DFT results

Crystal; System; Theory; Remark; Result
non-crystalline SiO₂ with 4.1 surface OH groups per square nanometer; benzenethiol adsorbed, 1.45 nm² supercell; transition-state theory on r2SCAN+rVV10; "not checked against measurements; one patch of a glass that a learned potential made; the slab has a lower form"; "Arrhenius activation energy of molecular desorption at 250 °C 0.83 eV; base-10 logarithm of the Arrhenius A factor for non-dissociative desorption in s⁻¹ at 250 °C 17.4; 150 °C rate constant for desorption as the intact molecule, as log10(k/s⁻¹) 7.6; 250 °C rate constant for desorption as the intact molecule, as log10(k/s⁻¹) 9.5; 350 °C rate constant for desorption as the intact molecule, as log10(k/s⁻¹) 10.7; 450 °C rate constant for desorption as the intact molecule, as log10(k/s⁻¹) 11.6"
bare Ru(0001); "bis(ethylcyclopentadienyl)ruthenium adsorbed on a full inhibitor layer of 1,2,4-triazole (bound by triazole → C2H3N3*; 3.8 per nm²), 1.57 nm² cell"; transition-state theory on rev-vdW-DF2//r2SCAN+rVV10; "not checked against measurements; with estimated vibrations"; "Arrhenius activation energy of molecular desorption at 250 °C 0.59 eV; 150 °C rate constant for desorption as the intact molecule, as log10(k/s⁻¹) 11.2; 250 °C rate constant for desorption as the intact molecule, as log10(k/s⁻¹) 12.5"
amorphous Si₃N₄ with 4.3×10¹⁴ cm⁻² NH₂ and 4.3×10¹⁴ cm⁻² NH; "HfCl4 adsorbed on a full inhibitor layer of butylamine (bound by BuNH2 → C4H11N*; 1.7 per nm²), 1.16 nm² supercell"; transition-state theory on r2SCAN+rVV10; "not checked against measurements; one patch of a glass that a learned potential made; the slab has a lower form; with estimated vibrations"; "Arrhenius activation energy of molecular desorption at 250 °C 2.37 eV; base-10 logarithm of the Arrhenius A factor for non-dissociative desorption in s⁻¹ at 250 °C 18.8; 150 °C rate constant for desorption as the intact molecule, as log10(k/s⁻¹) -9.5; 250 °C rate constant for desorption as the intact molecule, as log10(k/s⁻¹) -4.1; 350 °C rate constant for desorption as the intact molecule, as log10(k/s⁻¹) -0.4"
bare W(110) slab; MoOF4 adsorbed, 1.13 nm² supercell; transition-state theory on r2SCAN+rVV10; the adsorbed molecule has a nearly broken bond; "Arrhenius activation energy of molecular desorption at 250 °C 4.04 eV; base-10 logarithm of the Arrhenius A factor for non-dissociative desorption in s⁻¹ at 250 °C 17.8; 150 °C rate constant for desorption as the intact molecule, as log10(k/s⁻¹) -30.4; 250 °C rate constant for desorption as the intact molecule, as log10(k/s⁻¹) -21.2; 350 °C rate constant for desorption as the intact molecule, as log10(k/s⁻¹) -15.0; 450 °C rate constant for desorption as the intact molecule, as log10(k/s⁻¹) -10.5"
bare Pt(111); "tricarbonyl(trimethylenemethane)ruthenium adsorbed on a full inhibitor layer of aniline (bound by aniline → aniline*; 1.8 per nm²), less one molecule per cell,, 1.67 nm² cell"; transition-state theory on optB88-vdW//r2SCAN+rVV10; "not checked against measurements; with estimated vibrations"; "Arrhenius activation energy of molecular desorption at 250 °C 3.41 eV; 150 °C rate constant for desorption as the intact molecule, as log10(k/s⁻¹) -21.7; 250 °C rate constant for desorption as the intact molecule, as log10(k/s⁻¹) -13.9; 350 °C rate constant for desorption as the intact molecule, as log10(k/s⁻¹) -8.7"
hydroxylated m-ZrO₂(1̄11) with 4.5 × 10¹⁴ bridging OH/cm²; "HfCl4 adsorbed on a full inhibitor layer of trimethoxy(propyl)silane (bound by Si(nPr)(OMe)3 + H* → SiC5H13O2* + CH4O; 2.3 per nm²), less one molecule per cell,, 1.33 nm² supercell"; transition-state theory on r2SCAN+rVV10; "not checked against measurements; with estimated vibrations"; "Arrhenius activation energy of molecular desorption at 250 °C 3.09 eV; base-10 logarithm of the Arrhenius A factor for non-dissociative desorption in s⁻¹ at 250 °C 17.3; 150 °C rate constant for desorption as the intact molecule, as log10(k/s⁻¹) -19.6; 250 °C rate constant for desorption as the intact molecule, as log10(k/s⁻¹) -12.5; 350 °C rate constant for desorption as the intact molecule, as log10(k/s⁻¹) -7.7"
non-crystalline Al₂O₃ with 7.2 surface OH groups per square nanometer; (tert-butyl)phosphine adsorbed, 1.11 nm² supercell; transition-state theory on rev-vdW-DF2//r2SCAN+rVV10; "not checked against measurements; one patch of a glass that a learned potential made; the slab has a lower form"; "Arrhenius activation energy of molecular desorption at 250 °C 0.73 eV; 150 °C rate constant for desorption as the intact molecule, as log10(k/s⁻¹) 8.4; 250 °C rate constant for desorption as the intact molecule, as log10(k/s⁻¹) 10.1; 350 °C rate constant for desorption as the intact molecule, as log10(k/s⁻¹) 11.2; 450 °C rate constant for desorption as the intact molecule, as log10(k/s⁻¹) 12.0"
bare Mo(110) slab; "tetrakis(dimethylamido)hafnium adsorbed on a full inhibitor layer of acetic acid (bound by AcOH → C2H3O* + O* + ½ H2; 3.9 per nm²), less one molecule per cell,, 1.54 nm² supercell"; transition-state theory on r2SCAN+rVV10; "not checked against measurements; with estimated vibrations"; "Arrhenius activation energy of molecular desorption at 250 °C 1.86 eV; base-10 logarithm of the Arrhenius A factor for non-dissociative desorption in s⁻¹ at 250 °C 23.1; 150 °C rate constant for desorption as the intact molecule, as log10(k/s⁻¹) 0.9; 250 °C rate constant for desorption as the intact molecule, as log10(k/s⁻¹) 5.2; 350 °C rate constant for desorption as the intact molecule, as log10(k/s⁻¹) 8.0"
non-crystalline HfO₂ with 6.7 surface OH groups per square nanometer; hexamethyldisilazane adsorbed, 1.19 nm² supercell; transition-state theory on HSE06-D3(BJ)//r2SCAN+rVV10; "not checked against measurements; one patch of a glass that a learned potential made"; "Arrhenius activation energy of molecular desorption at 250 °C 1.23 eV; 150 °C rate constant for desorption as the intact molecule, as log10(k/s⁻¹) 4.4; 250 °C rate constant for desorption as the intact molecule, as log10(k/s⁻¹) 7.2; 350 °C rate constant for desorption as the intact molecule, as log10(k/s⁻¹) 9.1; 450 °C rate constant for desorption as the intact molecule, as log10(k/s⁻¹) 10.4"
pristine TiN(100); "HfCl4 adsorbed on a full inhibitor layer of 3-hexyne (bound by hexyne → C6H9* + ½ H2; 2.8 per nm²), less one molecule per cell,, 1.78 nm² supercell"; transition-state theory on optB88-vdW//r2SCAN+rVV10; "not checked against measurements; its electronic state is in doubt; with estimated vibrations"; "Arrhenius activation energy of molecular desorption at 250 °C 1.77 eV; 150 °C rate constant for desorption as the intact molecule, as log10(k/s⁻¹) -3.1; 250 °C rate constant for desorption as the intact molecule, as log10(k/s⁻¹) 0.9; 350 °C rate constant for desorption as the intact molecule, as log10(k/s⁻¹) 3.6"